DFT results

DFT-LDA predicts that wurtzite-type AlN with lutetium substituted on 50% of the cation sites (relaxed lattice parameters and positions (zero stress), one Al24Lu24N48 SQS, no configurational averaging) has a c-axis longitudinal speed of sound under open-circuit conditions of 5.48 km s⁻¹.
r2SCAN meta-GGA predicts that an In atom (bonded to 5 O; 2.78 Å from the defect) at interstitial H (charge -1; as a hydroxyl; nearest metals Ga at 2.4 Å, In at 2.8 Å, In at 2.8 Å, Ga at 2.9 Å and Zn at 2.9 Å) in a-InGaZnO4 at a low density of 5.53 g/cm³ (remark: not checked against measurements; a learned potential made the glass; it may ionize in a larger cell; metals trap two of the electrons, and in HSE06 such forms are almost never as stable as charge +1; includes a lasting rearrangement of the glass; without the cell's charged background, about 0.2 eV higher per unit of positive charge; with the core hole its sign may differ) has a ΔEB(In 1s, initial state) with respect to the pristine-film In average of 0.26 eV and an initial-state In 1s core-level binding energy shift relative to the same atom in the defect-free structure of 0.20 eV.
r²SCAN+rVV10 gives the reaction BuNH2 → C4H10N* + H* (by N-H scission, opening one of the surface's Si-O bonds; BuNH2 = butylamine) on amorphous SiO2 with 4.1 OH per nm² (1.45 nm² cell) (remark: one patch of a glass that a learned potential made; the slab has a lower form) a product-state length of the newly formed H–O bond of 0.97 Å and a product-state length of the newly formed N–Si bond of 1.68 Å.
scalar-relativistic Hartree-Fock predicts that the B + La system (two neutral atoms in free space) (lowest-lying state found, central collision (b = 0), energy in the centre-of-mass frame) (remark: not checked against measurements) has a turning-point distance for a collision energy of 1 eV of 1.814 Å, a turning-point distance for a collision energy of 3 eV of 1.665 Å, a turning-point distance for a collision energy of 10 eV of 1.404 Å, a turning-point distance for a collision energy of 30 eV of 1.158 Å, a turning-point distance for a collision energy of 100 eV of 0.882 Å and a turning-point distance for a collision energy of 300 eV of 0.633 Å.
harmonic transition-state theory on rev-vdW-DF2 predicts that the reaction Ru(EtCp)(dmpd)* → Ru(CH3C(CH)CHC(CH2)CH3)(EtCp)* + H* on Ru(0001) (dmpd: 2,4-dimethylpentadienyl) (remark: this method missed its lab check on barriers) has a log10 of the reverse rate constant in s⁻¹ at 300 °C, per site at unit coverages of -15.3 and a log₁₀ of the surface reaction probability per collision from the gas phase at 300 °C of 0.0.
r2SCAN meta-GGA gives a pair made of Si substituting for Hf and a native O interstitial in monoclinic hafnium dioxide [P2_1/c] (charge 0, at a 4-fold site of O, C1 symmetry, local vibrational mode: the 2nd highest of 2, mainly a stretch of O-Si) (remark: may lie within the host's longitudinal optical band) a fraction of the mode's kinetic energy on one O atom 1.68 Å from the defect Si atom of 0.60 and a mode kinetic energy fraction on the defect Si of 0.17.
ωB97X-D3(BJ) predicts that gaseous Mo(Me-amd) (name: (N,N'-dimethylacetamidinato)molybdenum) has a zero-point energy EZP of 3.571 eV.
RPBE//rev-vdW-DF2 gives SiCl3I* → SiCl3* + I* on the Si-terminated C54-TiSi2(111) surface (remark: not checked against measurements) a ΔE_rxn (species adsorbed separately) of -0.66 eV.
r²SCAN+rVV10//rev-vdW-DF2 predicts that the dissociation of adsorbed HCOO into adsorbed CO2 and H on F-precovered Ir(111) (13.6 F atoms per nm²) (simulation cell of 1.03 nm² in the surface plane) (remark: the same calculation in rev-vdW-DF2 missed its lab check on clean surfaces' barriers; the barrier may be too high, as the path starts above the reactants' lowest state; the saddle is mainly another motion than the bond's breaking) has a forward barrier Ea,fwd, referenced to the adsorbed reactant of 2.33 eV and a transition-state energy relative to the separately adsorbed products of 1.98 eV.
PBEsol + Landauer transport gives the Os(hcp)/Mo(bcc) interface in the (0001)/(110) orientation (bottom-to-top order, 15:14 surface-cell match, maximum strain 0.7%, 11° twist between close-packed rows of successive crystals) (remark: the same calculation in r2SCAN missed its lab check; an idealized interface) an area-specific resistance of 0.891 fΩ m², an average electron reflection coefficient, incident from the bottom Os of 57.9 %, an average electron reflection coefficient, incident from the top Mo of 49.9 % and a conductance per area from the Landauer formula of 0.6046 ×10¹⁵ S/m².
rev-vdW-DF2//r²SCAN+rVV10 predicts that bis(ethylcyclopentadienyl)ruthenium adsorbed on a full inhibitor layer of (dimethylamino)trimethylsilane (bound by SiMe3(NMe2) → SiC5H14N* + ½ H2; 2.0 per nm²) on clean molybdenum (110) surface (lateral cell area: 1.54 nm²) (remark: not checked against measurements; the adsorbed precursor has a lower state, perhaps behind a barrier) has a non-dissociative adsorption energy (negative if bound) of -0.67 eV.
ωB97M-V/SMD//B3LYP-D4 predicts that the third transition state in the aqueous cleavage of the In-P bond of InCl2(H2O)-PH2 (a cluster model of InP) by HBr (3 further explicit waters, etchant at 1 mol/L, its parts already together, a path on which the metal first binds the new group; at this point: In-P breaks) has a Wiberg bond order between the central In and the leaving P of 0.08, a net atomic charge of the indium centre from intrinsic atomic orbitals of 1.14 e and an IAO charge on the leaving P of 0.05 e.
harmonic transition-state theory on rev-vdW-DF2 gives AlClI(ads) → AlCl(ads) + I(ads) on Al-terminated Al3Ti(110) (remark: this method missed its lab check on barriers) a base-10 logarithm of the forward reaction rate constant in s⁻¹ at 200 °C of 10.4, a base-10 logarithm of the forward reaction rate constant in s⁻¹ at 300 °C of 10.8, a base-10 logarithm of the forward reaction rate constant in s⁻¹ at 400 °C of 11.1 and a log10 of the reverse rate constant in s⁻¹ at 300 °C, per site at unit coverages of 12.5.
r2SCAN meta-GGA predicts that an O atom (bonded to 4 In; 3.64 Å from the defect) at interstitial H (charge -1; as H on metal; nearest metals Zn at 1.7 Å, In at 2.3 Å, In at 2.4 Å, In at 2.5 Å and In at 3.0 Å) in amorphous oxide with a metal composition of In:Ga:Zn = 4:1:1 (remark: such values missed their lab check; a learned potential made the glass; usually not the lowest form at this charge; includes a lasting rearrangement of the glass) has an electric quadrupole coupling constant C_Q of the O-17 nucleus of 3.14 MHz and a η (EFG) of 0.84.
r²SCAN+rVV10 predicts that the ligand transfer O* + Hhfac → O-H* + hfac*, which hands hfac to a top Al atom (originally bonded to 3 O) on clean α-Al2O3(0001) (lateral cell area of 1.37 nm²) (remark: not checked against measurements) has a reaction energy relative to the separated reactants of -2.31 eV and a reaction energy (from the separated reactants to the product, in the surface's lowest form found) of -3.11 eV.
rev-vdW-DF2 on r²SCAN+rVV10 geometries predicts that the reaction Si-C + H2 → Si-H + H-C of one molecule with one Si-C bond in a-SiC:H with 42 at.% H (modeled as Si40C44H60) (minimum over the sampled bonds of this type) (remark: barely checked against measurements; the glass is a bond-switching model; probably about 0.2 eV too low, to judge by coupled cluster on molecules) has a reaction barrier measured from the free molecule and the empty glass of 2.00 eV.
scalar-relativistic Hartree-Fock gives the Ca + Tc system (two neutral atoms in free space) (lowest state identified, spin-unrestricted SCF) (remark: unlike r2SCAN's) a net unpaired electron count at an internuclear distance of 1.6 Å of 3.
B3LYP-D4/C-PCM predicts that the aqueous cleavage of the Si-Si bond of SiH2(SiH3)-SiH3 (a cluster model of silicon) by water (helped by F⁻) (3 further explicit waters, etchant at 1 mol/L, direct path with no adduct) (remark: this method missed its lab check; rough, as its top isn't a saddle) has a Gibbs free energy rise ΔG (25 °C, between the two barrier-defining points of ωB97M-V) of 123.1 kJ/mol.
DFT (PBEsol) gives a substitutional Si impurity in cubic copper (Cu) [Fm-3m] (remark: this method missed its lab check) a ΔE^f (hydrostatic, ΔV/V0 = -1.5%) of 14 meV, a ΔE^f (hydrostatic, ΔV/V0 = +1.5%) of -13 meV, an E_f(ε) − E_f(0) for biaxial strain ε = -2% in the (111) plane of 6 meV, an E_f(ε) − E_f(0) for biaxial strain ε = +2% in the (111) plane of -37 meV, a formation energy change ΔE_form (uniaxial stress ∥ [100], -1% strain) of -3 meV and a formation energy change ΔE_form (uniaxial stress ∥ [100], +1% strain) of -6 meV.
harmonic transition-state theory on rev-vdW-DF2 gives the reaction of adsorbed N,N'-dimethylacetamidinate with adsorbed N2H4 to give adsorbed N,N'-dimethylacetamidine and adsorbed NH2NH on Rh(111) (HMe-amd: N,N'-dimethylacetamidine, Me-amd: N,N'-dimethylacetamidinate) (remark: this method missed its lab check on barriers) a 200 °C forward rate constant per site at unit coverages, log10(k/s⁻¹) of 7.0, a 300 °C forward rate constant per site at unit coverages, log10(k/s⁻¹) of 7.6, a 400 °C forward rate constant per site at unit coverages, log10(k/s⁻¹) of 8.0 and a log10 of the reverse rate constant in s⁻¹ at 300 °C, per site at unit coverages of 6.9.
r²SCAN on r²SCAN+rVV10 geometries gives an O atom (in C5MoO5; bonded to C; O-C 1.14 Å; one of 2 alike) of the adsorbed product of the step Mo(CO)6 → Mo(CO)5* + CO* on bare Pt(111) (coverage 0.94 per nm²) (remark: the program warned about the relaxation's electronic state; the product may have lower forms) a Bader effective charge of oxygen in the ground state of -1.12 e, a Bader atomic charge q(O) in the core-hole final state, hole charge counted of -0.72 e, an extra electrons in the adsorbate's Bader volumes with the core hole relative to the ground state (overestimate of charge transfer) of 0.85 and a highest minus lowest initial-state O 1s core-level shift (CLS) among like atoms of 0.47 eV.
HSE06 ΔSCF on r²SCAN geometries gives an O atom (neighbours In at 2.07 Å (which has 5 O), In at 2.11 Å (5 O), In at 2.14 Å (6 O)) in In2O3 in the amorphous state (defect-free quenched configuration #3) (remark: not checked against measurements; a learned potential made the glass) an O 1s chemical shift in binding energy, referenced to the average of all O sites in the defect-free film of -0.07 eV.
r²SCAN on HSE06 geometries gives Se substituting for O in wurtzite zinc(II) oxide [P6_3mc] (charge +1, spin 1/2, about C1 symmetry, nucleus: Zn with 3 O at 1.93 to 1.95 Å and 1 Se at 2.39 Å, 2.39 Å from the atom with the most spin) (remark: the isotropic part lacks core polarization) an isotropic hyperfine coupling constant of ⁶⁷Zn of -14.5 MHz and a b(⁶⁷Zn) (hyperfine convention A∥ = a + 2b) of 2.97 MHz.
r²SCAN + Boltzmann transport with a constant relaxation time predicts that hexagonal CaSiZn [P6_3/mmc] (geometry optimized at the r²SCAN level) (remark: this method missed its lab check on Hall coefficients for a constant mean free path; the mean Hall coefficient's sign depends on the scattering that is assumed) has a normal Hall coefficient at 295 K (low field along a, negative for n-type conduction) of 25.7 ×10⁻¹⁰ m³/C, a 295 K low-field ordinary Hall coefficient (B along c, electrons negative, holes positive) of 177 ×10⁻¹⁰ m³/C and a 295 K ordinary Hall coeff. (low field, avg. over directions, − for electrons, + for holes) of 76.0 ×10⁻¹⁰ m³/C.
DFT (PBEsol) gives interstitial Ni in diamond-cubic Ge [Fd-3m] (in the lowest form on its migration path) (remark: the same calculation in r2SCAN missed its lab check) a relaxation volume in charge state 0 of 7.5 Å³.
optB88-vdW//r²SCAN+rVV10 predicts that the reaction Mo(C6H6)2 → Mo(C6H6)* + C6H6 on amorphous Ta2O5 with 4.7 OH per nm² (1.27 nm² cell) (remark: r2SCAN+rVV10 missed its lab check on barriers; a lower path may exist; a structure isn't fully relaxed; one patch of a glass that a learned potential made; the products lie above the transition state; the slab has a lower form) has an activation barrier relative to the adsorbed state of 1.69 eV and a ΔETS (vs. separated reactants) of 0.39 eV.
transition-state theory on ωB97M-V//r²SCAN+rVV10 gives the ligand transfer F* + SiCl4 → Cl* + SiFCl3, which hands Cl to a top Ga atom (originally bonded to 3 F and 2 O; already with 2 Cl in place of as many F) on fluorinated β-Ga2O3(010) with 11.6×10¹⁴ F/cm² (lateral cell area of 1.37 nm²) (remark: r2SCAN+rVV10 missed its lab check on barriers; the surface is metastable, as it has a lower form) a log10 r (r in s⁻¹ per free site) from the gas phase at 1 Torr, 150 °C of -17.9, a log10 r (r in s⁻¹ per free site) from the gas phase at 1 Torr, 250 °C of -14.2, a log10 r (r in s⁻¹ per free site) from the gas phase at 1 Torr, 350 °C of -11.7, a base-10 logarithm of the forward rate constant in s⁻¹ at 150 °C, with the adsorbed state as the initial state of -14.1, a base-10 logarithm of the forward rate constant in s⁻¹ at 250 °C, with the adsorbed state as the initial state of -9.0 and a base-10 logarithm of the forward rate constant in s⁻¹ at 350 °C, with the adsorbed state as the initial state of -5.6.
ωB97X-D3(BJ) gives gaseous Ta(NtBu)(NMe2)⁻ (doublet, anion of: (tert-butylimido)(dimethylamido)tantalum) a shortest central atom–ligand distance d(Ta–N) of 1.803 Å, a longest center-to-ligand Ta–N distance of 2.058 Å and an angle subtended at Ta by two N atoms of 135 deg.
rev-vdW-DF2 gives Al(C2H5)F adsorbed on the Al/Ni termination of NiAl(110) a net atoms-in-molecules (AIM) charge of the adsorbate of 0.26 e, a ΔΦ (after minus before adsorption) at one adsorbate per 0.94 nm² of -0.24 eV and an upper end of the adsorbate's harmonic vibrational spectrum of 2978 cm-1.
scalar-relativistic r²SCAN gives the Sr + Ta system (two neutral atoms in free space) (lowest state identified, spin-unrestricted SCF) a net unpaired electron count at an internuclear distance of 0.8 Å of 1, a net unpaired electron count at an internuclear distance of 0.9 Å of 3, a net unpaired electron count at an internuclear distance of 1 Å of 3, a net unpaired electron count at an internuclear distance of 1.1 Å of 1, a net unpaired electron count at an internuclear distance of 1.2 Å of 3 and a net unpaired electron count at an internuclear distance of 1.3 Å of 3.
r2SCAN meta-GGA predicts that the Σ29 (520)[001] symmetric tilt grain boundary in CsCl-type IrAl (remark: not checked against measurements) has a GBE of 1.497 J/m² and an excess volume per unit interface area of 0.54 Å.
PBE0-D3(BJ) gives gaseous Ga(NHtBu)3 a magnitude of the dipole moment of 0.85 D, an orbital energy of the HOMO of -6.16 eV, a calculated HOMO/LUMO gap, ΔEH-L of 5.77 eV, a zero point energy of 1086.3 kJ/mol, a standard absolute molar entropy, 298 K of 640 J/(mol K) and a harmonic vibrational frequency of the most intense IR band of 1259 cm-1.